First-principles data

SnCl$_{2}$ [C2/m, monoclinic]; rVV10 (remark: without LO-TO splitting); highest zone-center phonon frequency 225 cm-1
V$_{2}$Os [P$\bar{3}$m1, trigonal]; PET-OMat-S (machine-learned potential) (remark: without LO-TO splitting); highest zone-center phonon frequency 286 cm-1
MgCd$_{3}$Ge$_{2}$O$_{8}$ [R$\bar{3}$m, rhombohedral]; PET-OMat-S+D3(BJ) (machine-learned potential) (remark: without LO-TO splitting); highest zone-center phonon frequency 708 cm-1
B2 TiCo [Pm-3m], +3% biaxial strain in the (110) plane, other dimensions held; PBEsol (remark: without LO-TO splitting); highest zone-center phonon frequency 216 cm-1
BeZn$_{4}$SSe$_{4}$ [R3m, rhombohedral], in the unit cell of BeCd$_{4}$SSe$_{4}$; r²SCAN (remark: without LO-TO splitting); highest zone-center phonon frequency 419 cm-1
CaRuO4 [I41/a], +1% biaxial strain in the (001) plane; PBEsol (remark: without LO-TO splitting); highest zone-center phonon frequency 815 cm-1
InBr [Fm$\bar{3}$m, cubic]; LDA (remark: without LO-TO splitting); highest zone-center phonon frequency 66 cm-1
GeBiTe$_{3}$ [R$\bar{3}$, rhombohedral], [1$\bar{1}$00] axis strained uniaxially by +3%; PET-OMat-S+D3(BJ) (machine-learned potential) (remark: without LO-TO splitting); highest zone-center phonon frequency 278 cm-1
Cs2SrMnBr6 [P-3m1]; HSE06 (remark: without LO-TO splitting); highest zone-center phonon frequency 196 cm-1
NaAlSe$_{2}$ [C2, monoclinic], +2.4% strain along the [010] axis, no transverse cell relaxation; r²SCAN (remark: without LO-TO splitting); highest zone-center phonon frequency 443 cm-1
K$_{2}$TlAsCl$_{6}$ [R3, rhombohedral], under biaxial strain of +0.8% in the (11$\bar{2}$0) plane; HSE06 (remark: doubtful: the cells may differ in a second way, such as a distortion that only some of them made, so their differences needn't come from the stated change; without LO-TO splitting); highest zone-center phonon frequency 260 cm-1
TiWC$_{2}$ [R3m, rhombohedral]; SevenNet-0 (machine-learned potential) (remark: without LO-TO splitting); highest zone-center phonon frequency 690 cm-1
PtPdIn [C2/m, monoclinic]; HSE06 (remark: without LO-TO splitting); highest zone-center phonon frequency 187 cm-1
Ba2NF [R-3m]; PBEsol (remark: without LO-TO splitting); highest zone-center phonon frequency 389 cm-1
InAlSi$_{2}$ [P4/mmm, tetragonal]; PBEsol (remark: without LO-TO splitting); highest zone-center phonon frequency 290 cm-1
Na3H2F [P-3m1]; r²SCAN (remark: without LO-TO splitting); highest zone-center phonon frequency 956 cm-1